Simulation summary

1. Pt₂GaSi (space group P2₁/m, #11): LDA (remark: doubtful: it includes the strain energy of another functional's geometry) formation enthalpy -0.70 eV atom⁻¹
2. Pb2NbSnO6 (space group P4/mmm): HSE (remark: doubtful: it includes the strain energy of another functional's geometry) formation enthalpy -1.68 eV atom⁻¹
3. WMo₂S₄Te₂ (space group P3m1, #156): rev-vdW-DF2 formation enthalpy -0.67 eV atom⁻¹
4. C₁₈H₁₀Cl₂P₂ (space group P2₁/c, #14): vdW-DF3-opt2 (remark: doubtful: it includes the strain energy of another functional's geometry) formation enthalpy 0.03 eV atom⁻¹